Calculated properties

When the Ni_Co defect in Ca₂CoC₂N₂ [C2/c] (1/4 substitution) is calculated with DFT (LDA) (remark: doubtful: it includes the strain energy of another functional's geometry), the energy of substitution is 0.47 eV.